HSE06 run on In2CuAu9 in #123, Ag replacing Au (site 4 of 4), 1 in every 18 substituted finished: density of states within about 0.4 eV of the Fermi level = 0.264 states/eV per atom
r2SCAN run on WMo2S5Te in Cm, sheet, 1 layer (remark: doubtful) finished: ionization energy = 5.36 eV
PET-OMat-S (machine-learned potential) run on Co5Si3 in #193, Cu replacing Co (8-fold site), 1 in every 20 substituted finished: substitution energy = 0.90 eV
PBEsol run on Hf2RuAl3 in P63/mmc, (10-10) surface, 9.0 Å film finished: surface energy = 1.85 J/m2
optB86b-vdW run on MoTi4HfN6(1 0 0) in #12, 13.6 Å thin film finished: work function = 3.70 eV
PBEsol run on Zr2Be17 in #166, neutral vacant Be site (12-fold site), 38-site supercell, μ_Be at the Be-rich limit finished: formation energy = 2.05 eV
r2SCANh run on 6H-ZnS finished: calculated widest gap near the Fermi level = 3.403 eV, calculated gap between filled and empty levels = 3.403 eV; vs observed: band gap = 3.84 eV (6H)
PBEsol run on BaCuBSe3 in C2/m, (100) surface, 10.3 Å film (remark: doubtful: the cells may differ in a second way, such as a distortion that only some of them made, so their differences needn't come from the stated change) finished: surface energy = 0.35 J/m2
PET-OMat-S (machine-learned potential) run on AuSrP in #71 finished: formation energy = -0.85 eV/atom
PBEsol run on FeCd4OTeSe3 in #1 finished: density of states within about 0.4 eV of the Fermi level = 0.322 states/eV per atom, spin polarisation near the Fermi level = -91.05 %, largest spin moment on one atom = 3.177 μB, energy of mixing from Cd4FeOSe4 and Cd4FeOTe4 in the I-4 structure = 3.918 meV/atom
HSE06 run on Bi2Pb2S5 in #164 finished: calculated smallest direct gap = 1.297 eV
HISS run on Zr5C4N in #12, Si replacing C (site 2 of 2), 1 in every 12 substituted finished: density of states within about 0.4 eV of the Fermi level = 0.129 states/eV per atom
vdW-DF-cx run on ZnPdY in #157, Au replacing Zn, 1 in every 9 substituted finished: density of states within about 0.4 eV of the Fermi level = 0.642 states/eV per atom
PBEsol run on A15 Nb3Ge in #223, Zn replacing Ge, 1 in every 8 substituted finished: density of states within about 0.4 eV of the Fermi level = 1.121 states/eV per atom
WC run on Ca2CdAsSb in Cmc21, (100) surface, 8.8 Å film (remark: doubtful: it includes the strain energy of another functional's geometry) finished: surface energy = 0.89 J/m2
PBEsol+DMFT run on La4Ni3O8 in I4/mmm, Te substituting for Ni (site 2 of 2), 1 in 6 finished: largest lasting moment of a d shell in the paramagnet = 0.692 μB, largest instantaneous moment of a d shell = 1.066 μB